First-principles data

[rev-vdW-DF2] loss of one I atom from adsorbed Al(CH2CHCH2)I2 to the surface, forming Al(CH2CHCH2)I* and I*, on Al-terminated Ni2Al3(10-11) (remark: this method puts whole depositions too far uphill): energy of reaction with all species adsorbed separately = -0.37 eV
[HISS] In on Hf's site near the interface of amorphous HfO2 on amorphous In2O3, 1.3 Å into the amorphous HfO2 from interface 1, at a site bonded to 6 O, Fermi level at the VBM of amorphous In2O3, against tetragonal In and hcp Hf (remark: one site in one model; not converged with the cell's size; a hybrid's energy for a metal is a doubtful reference; not checked against measurements): defect formation energy E_f for q = +1 = 5.29 eV, defect formation energy E_f for q = 0 = 7.94 eV, defect formation energy E_f for q = -1 = 9.49 eV
[r2SCAN on r2SCAN+rVV10 geometries] rutile SnO2(110) hydroxylated to 4.7 terminal OH and 4.7 bridging OH per nm², In atom (in C2H6In; bonded to 2 C, and to 2 O of the surface) of the adsorbed product of the step O-H* + InMe3 → O-InMe2* + CH4, coverage = 0.78/nm2 (remark: the product may have lower forms): ground-state QTAIM charge of In = 1.42 e, atoms-in-molecules (AIM) charge on In with the core vacancy present and its charge counted = 1.82 e, core-hole-induced increase in the adsorbate's Bader electron count (overestimates CT) = 0.22
[DFT-HSE06] tetragonal HfO2:Ca,Nb (P42/nmc, 6.25% Ca and 12.5% Nb relative to all cations), fully relaxed Hf26Nb4Ca2O64 supercell, one special quasi-random structure (remark: not checked against measurements; the tetragonal cell is distorted, and is tetragonal only on average; the cell is held, and may deform if free): ε∞ (mean) = 4.44
[LDA on r2SCAN+rVV10 geometries] w-Al0.67Sc0.33N(0001) capacitor (W(110) electrodes, shorted, V = 0), 8 cation planes thick, ordered alloy with zigzag chains of the rarer cation, bcc W strained to fit the film, abrupt single-domain model, with 1 N added for each outermost cation at its top interface (remark: not checked against measurements; an electrode reconstructed): difference in average electron barrier height of the two interfaces (polarization up minus down) = -0.30 eV, energy asymmetry between the polar states, E(Pup) − E(P_down) = -2.48 J m-2
[r2SCAN + one-dimensional multiphonon theory with HSE06 coupling] wurtzite gallium nitride [P63mc], P substituting for N neighboring a Ga monovacancy (P(N)–V(Ga)), total magnetic moment 0 μB for q = -1 and 1 μB for q = -2 (remark: the same atoms are lower as another defect; such values missed their lab check badly, and real capture can be far faster): electron capture cross-section σn at room temperature via direct multiphonon emission, defect charge q = -1 before capture = 2.6e-19 cm²
[DFT-r2SCAN] amorphous multicomponent oxide with In, Ga and Zn cations in a mole ratio of 1:2:1, O atom (bonded to 2 In, 1 Ga and 1 Zn; to 1 In, 1 Ga and 1 Zn without the defect; 3.95 Å from the defect) at an O vacancy (charge +2; the missing O was bonded to 1 In, 1 Ga and 1 Zn; nearest metals Ga at 1.9 Å, Zn at 2.1 Å, In at 3.0 Å, In at 3.1 Å and In at 3.4 Å) (remark: such values missed their lab check; a learned potential made the glass; the structure isn't a minimum in HSE06; includes a lasting rearrangement of the glass): ¹⁷O quadrupole coupling C_Q (eQV_zz/h) = 3.47 MHz, electric field gradient asymmetry parameter = 0.52
[rev-vdW-DF2] hydroxyl-terminated monoclinic HfO2(-111) with 2.3 terminal and 2.3 bridged OH per nm², band of the antisymmetric Mo-F stretch of F bonded to Mo (one mode per cell) at the reacting site after the step O-H* + MoF6 → O-MoF5* + HF, cell covering 1.3 square nanometres (remark: not checked against measurements; other bonds also changed, which the equation doesn't show; the product may have lower forms): integrated IR absorption intensity per cell, polarised along the surface normal = 3.5 km/mol
[harmonic transition-state theory on RPBE//rev-vdW-DF2] reaction Sc(N(CH3)2)3* → Sc(N(CH3)2)2* + N(CH3)2* on Al/Sc-terminated Al3Sc(111) precovered with 6.9 CH3 per nm², 2.03 nm² of surface per periodic cell (remark: getting through the layer probably has a higher barrier; may be too fast, as any rise to the separated fragments isn't counted): log10(sr) at 300 °C, with sr the reactive sticking coefficient without blocking by the layer = -30.6
[HSE06 on r2SCAN geometries] amorphous multicomponent oxide with In, Ga and Zn cations in a mole ratio of 4:1:1, Zn atom (bonded to 5 O at 2.03 to 2.15 Å), sample 7, generated by quenching, no defect introduced (remark: such values missed their lab check; a learned potential made the glass): ⁶⁷Zn quadrupolar coupling constant C_Q = -18.8 MHz
[DFT-PBEsol] α-quartz SiO2(0001) with 9.7 geminal silanols per nm², band of the O-H stretch of hydrogen-bonded OH bonded to Si (the lower in wavenumber of 2 such; one mode per cell) at the reacting site after the step O-H* + SiMe3(NMe2) → O-SiMe3* + HNMe2, cell covering 1.4 square nanometres (remark: not checked against measurements; the product may have lower forms; rough, from few k-points): integrated IR absorption intensity per cell, summed over both in-plane polarisations = 2900 km/mol
[r2SCAN+rVV10] bare Pt(111), surface Pt atom (bonded to 9 Pt, and to Ti of the adsorbate; 0.2 Å above the adsorbate-free surface's top heavy atom; one of 2 alike) beside the adsorbed product of the step TiCl3* → TiCl2* + Cl* (earlier: TiCl4 dissociates at its bond to Cl), coverage 0.94 per nm² (remark: the program warned about the relaxation's electronic state; the product may have lower forms): length of the shortest platinum–platinum bond = 2.69 Å, longest Pt–Pt bond length = 2.92 Å, substrate–adsorbate bond distance d(Pt–Ti) = 2.39 Å
[DFT-r2SCAN] interstitial hydrogen in amorphous indium aluminum zinc oxide (In:Al:Zn = 3:1:2), mean value for oxygen sites that each bond to 3 indium atoms (remark: a learned potential made the glass; not checked against measurements): relative site energy versus the average O site (q = +1) = -0.21 eV
[r2SCAN on r2SCAN+rVV10 geometries] Os-substituted 2H-WSe2 (P63/mmc, 4.17% of W replaced, N_Os = 6.7×10²⁰ cm⁻³), bulk, neutral dopants in a periodic supercell, pristine r2SCAN+rVV10 lattice constants, C2v site symmetry, SOC neglected (remark: not checked against measurements): calculated EC − EV of the undoped host = 1.136 eV
[DFT-PBEsol] perovskite BaZrO3:Cd (1 Cd_Ba per 8 f.u.), zero-stress equilibrium, Pm structure, pseudocubic a ≤ b ≤ c (remark: the same calculation in r2SCAN+rVV10 missed its lab check; the cell is polar, so this may be a frozen ferroelectric's response): a-axis soft-mode frequency = 118 cm^-1, polar soft-mode frequency ωSM along b = 205 cm^-1, soft TO mode frequency for E ∥ c = 192 cm^-1, soft-mode fraction of the ionic dielectric constant along a = 0.10, fractional soft-mode contribution to ε_ion along b = 0.44, ratio of the soft-mode dielectric strength to the ionic permittivity along c = 0.28
[DD-r2SCAN] diamond cubic silicon, substitutional S neighboring substitutional Se (S(Si)–Se(Si)), total magnetic moment 1 μB for q = +1 and 0 μB for q = 0 (remark: depends on the cell's size; from an extrapolated curve; such barriers missed their lab check, and real ones can be far lower): classical electron capture barrier at charge +1 from the configuration coordinate diagram = 0.72 eV
[PW6B95-D3(BJ)//ωB97X-D3(BJ)] the gas-phase ligand exchange NbI5 + SiCl4 → NbClI4 + SiCl3I (remark: not checked against measurements): heat of reaction ΔH at 298 K = 14.6 kJ mol⁻¹
[LC-ωPBE-D3(BJ)/SMD//B3LYP-D4] the aqueous cleavage of the Ti-O bond of Ti(OH)3-OTi(OH)3 (a cluster model of TiO2) by HF, no further explicit waters, etchant at 1 mol/L, an alternative to the lowest path found, a path on which the metal first binds the new group (remark: this method missed its lab check; the metal has fewer neighbors than in many solids, so may react far more easily than its film; the metal may hold too few waters; ωB97M-V's barriers on metals are below measured ones; forms with a further bridge, which can be much lower, were left out): activation free energy at 25 °C (largest rise from the reactants or any earlier minimum) = 65.4 kJ mol⁻¹
[RPBE//rev-vdW-DF2] reaction H2* → 2 H* on Si-terminated MnP-type RhSi(011) (axes b < a < c) precovered with 15.2 H per nm², 1.58 nm² of surface per periodic cell: activation energy (Ea) relative to the adsorbed reactant state = 0.42 eV, activation barrier for the back reaction starting from separately adsorbed products = 0.13 eV, change in apparent activation energy relative to the clean surface, both measured from the gas phase = 0.04 eV
[r2SCAN on HSE06 geometries] zincblende gallium arsenide [F-43m], Si substituting for As neighboring Si substituting for As (Si(As)–Si(As)), net charge -1, spin state S = 1/2, defect symmetry ~C2v (remark: probably depends on the cell's size): spin population summed over all As atoms = 0.53 electrons, spin population summed over all Ga atoms = 0.23 electrons, spin population summed over all Si atoms = 0.24 electrons
[binary-encounter-Bethe (BEB) theory on G0W0 levels//ωB97X-D3(BJ)] gaseous ZnEt(nPr), name: ethyl(propyl)zinc (remark: not checked against measurements): Maxwellian EII rate coefficient at kT_e = 2 eV = 4.9e-16 m³/s, Maxwellian EII rate coefficient at kT_e = 3 eV = 3.8e-15 m³/s, Maxwellian EII rate coefficient at kT_e = 5 eV = 2.4e-14 m³/s, Maxwellian EII rate coefficient at kT_e = 10 eV = 1.3e-13 m³/s
[optB86b-vdW] 1L H-MoTe2 on polar 1L CuGaP2Se6, √3×√3 on 1×1 cells, rotated by 30°, the polar layer strained to fit, the polar layer's dipole towards H-MoTe2, which lies on its side with the Cu (remark: not checked against measurements; the polarity is only the starting one, as the polar layer doesn't keep both): vacuum-aligned VBM (upper-side vacuum) = -4.997 eV, E_CBM − E_vac (top side) = -4.343 eV
[DFT-r2SCAN] 4H-SiC [P63mc], Al on Si's site next to O on C's site, 4H polytype, charge -1, on the Si site with 4 C at 1.88 to 1.89 Å and the C site with 4 Si at 1.88 to 1.90 Å: C Bader charge (one atom, 3.0 Å from the defect center) = -2.73 e, Si Bader charge (one atom, 3.2 Å from the defect center) = 2.74 e, C Bader charge (one atom, 3.5 Å from the defect center) = -2.75 e, Si Bader charge (one atom, 3.5 Å from the defect center) = 2.75 e, Si Bader charge (one atom, 3.6 Å from the defect center) = 2.72 e, C Bader charge (one atom, 3.6 Å from the defect center) = -2.75 e
[rev-vdW-DF2] Ru(0001) with no preadsorbed species, band of the scissor of CH2 bonded to C and Ru (mixed with the antisymmetric deformation of CH3 bonded to Pt; C-C stretch of CH2 bonded to C and Ru; one mode per cell) at the reacting site after the step Pt(MeCp)Me3 → C9H15Pt* + H* (Pt(MeCp)Me3 dissociates at a C-H bond of the ring's methyl), cell covering 1.0 square nanometres (remark: not checked against measurements; the product may have lower forms): integrated IR absorption intensity per cell, polarised along the surface normal = 0.8 km/mol